DFT results

Task: estimate the r2SCAN+rVV10 result for one H2O molecule in amorphous La2Si2O7 (remark: not checked against measurements; a learned potential made the glass; for the intact gas, which may also react with the glass; in some cells what the saddle joins is unconfirmed, or the barrier is only a lower bound for its path, or a lower path may be missing).
Answer: median permeation barrier over 5 cells (highest point on the lowest-barrier path through the glass, relative to the free gas) 0.74 eV and permeation barrier including zero-point energy, from the gas phase to the top of the easiest path through the glass (median over 5 cells) 0.83 eV

Task: estimate the r2SCAN on r2SCAN+rVV10 geometries result for one Ar atom in amorphous phase of Y2Si2O7 (remark: not checked against measurements; a learned potential made the glass; in some cells one of the path's saddles is unconfirmed, so the barrier may be too low, or a lower path may be missing).
Answer: median permeation barrier over 5 cells (highest point on the lowest-barrier path through the glass, relative to the free gas) 4.06 eV and 5-cell median of the bottleneck energy on the easiest diffusion path through the glass, relative to the most stable site 3.15 eV

Task: estimate the PBE0-D3(BJ) on r2SCAN+rVV10 geometries result for one Kr atom in organosilicate glass (SiCOH) with CH3/Si = 1 (Si22C22O33H66 model) (at one cell's bottleneck, centred 1.96 Å from the nearest atom of the undisturbed glass, closest contact Kr to H 2.66 Å) (remark: not checked against measurements; the glass is a bond-switching model).
Answer: energy barrier for permeation from the gas phase to the highest saddle point on the most favourable path through the glass 0.71 eV and overall diffusion barrier along the optimal minimum-energy path (MEP) through the glass, referenced to the lowest-energy site 0.85 eV

Task: estimate the r2SCAN on r2SCAN+rVV10 geometries result for one triplet O2 molecule in amorphous phase of MgSiO3 (at one cell's bottleneck, in a ring of 3 Mg, 2 Si and 5 O atoms, centred 1.54 Å from the nearest atom of the undisturbed glass, closest contact O to Mg 1.97 Å) (remark: not checked against measurements; a learned potential made the glass; bonds of the glass change; the search can miss sites where the gas takes an electron or reacts; the gas is partly an ion, which semilocal DFT favours; a lower path may be missing).
Answer: energy barrier for permeation from the gas phase to the highest saddle point on the most favourable path through the glass 3.24 eV and overall diffusion barrier along the optimal minimum-energy path (MEP) through the glass, referenced to the lowest-energy site 2.96 eV

Q: What does PBE0-D3(BJ) on r2SCAN+rVV10 geometries give for one CH4 molecule in amorphous phase of As2Se3 (at one cell's bottleneck, centred 2.14 Å from the nearest atom of the undisturbed glass, closest contact H to As 2.55 Å) (remark: not checked against measurements; a learned potential made the glass; one of the path's saddles is unconfirmed, so the barrier may be too low; a lower path may be missing)?
A: The energy barrier for permeation from the gas phase to the highest saddle point on the most favourable path through the glass is 0.75 eV and the overall diffusion barrier along the optimal minimum-energy path (MEP) through the glass, referenced to the lowest-energy site is 1.08 eV.

Q: What does r2SCAN+rVV10 give for one N2 molecule in amorphous phase of TiSi2O6 (at one cell's bottleneck, in a ring of 3 Ti, 4 Si and 7 O atoms, centred 2.21 Å from the nearest atom of the undisturbed glass, closest contact N to O 2.49 Å) (remark: not checked against measurements; a learned potential made the glass)?
A: The energy barrier for permeation from the gas phase to the highest saddle point on the most favourable path through the glass is 1.18 eV, the overall diffusion barrier along the optimal minimum-energy path (MEP) through the glass, referenced to the lowest-energy site is 1.40 eV and the permeation-barrier zero-point correction ΔE_ZPE is 0.06 eV.

Task: estimate the PBE0-D3(BJ) on r2SCAN+rVV10 geometries result for one H2O molecule in amorphous GeSe2 (at one cell's bottleneck, in a ring of 10 Ge and 10 Se atoms, centred 2.46 Å from the nearest atom of the undisturbed glass, closest contact H to Se 2.33 Å) (remark: not checked against measurements; a learned potential made the glass; one of the path's saddles is unconfirmed, so the barrier may be too low).
Answer: energy barrier for permeation from the gas phase to the highest saddle point on the most favourable path through the glass -0.06 eV and overall diffusion barrier along the optimal minimum-energy path (MEP) through the glass, referenced to the lowest-energy site 0.57 eV

Task: estimate the rev-vdW-DF2 on r2SCAN+rVV10 geometries result for one Ne atom in amorphous phase of ZnSnO3 (remark: not checked against measurements; a learned potential made the glass; in some cells the energy may include a settling of the glass, or the gas only turns or shifts at the saddle).
Answer: median permeation barrier over 3 cells (highest point on the lowest-barrier path through the glass, relative to the free gas) 2.28 eV

Q: What does PBE0-D3(BJ) on r2SCAN+rVV10 geometries give for one triplet O2 molecule in amorphous SnO2 (at one cell's bottleneck, in a ring of 5 Sn and 5 O atoms, centred 1.64 Å from the nearest atom of the undisturbed glass, closest contact O to O 2.04 Å) (remark: not checked against measurements; a learned potential made the glass; the search can miss sites where the gas takes an electron or reacts; the gas is partly an ion, which semilocal DFT favours; some of the gas's spin passes to the glass; a lower path may be missing)?
A: The energy barrier for permeation from the gas phase to the highest saddle point on the most favourable path through the glass is 4.29 eV and the overall diffusion barrier along the optimal minimum-energy path (MEP) through the glass, referenced to the lowest-energy site is 3.04 eV.